| formula | space group | theory | net magnetic moment μ [μ_B/atom] |
|---|---|---|---|
| Cd$_3$SiO$_5$ | R3m, No. 160 | HSE06 | 0.00 |
| LiGaI4 | Pc | r2SCAN+rVV10 | 0.00 |